First-principles data

We ran r²SCAN on an O atom (bonded to 1 Ga and 2 Zn; 3.45 Å from the defect) at interstitial H (charge +1; as a hydroxyl; nearest metals Zn at 2.4 Å, Zn at 2.4 Å, Ga at 2.7 Å, In at 2.9 Å and Zn at 3.4 Å) in a-InGaZnO₄ at a low density of 4.75 g/cm³ (remark: not checked against measurements; a learned potential made the glass; without the cell's charged background, about 0.2 eV higher per unit of positive charge; with the core hole its sign may differ) and found that its initial-state O 1s core-level binding energy shift relative to the O average in the defect-free film is 0.32 eV and its initial-state contribution to the O 1s binding energy shift, referenced to the same atom with no defect present is 0.34 eV.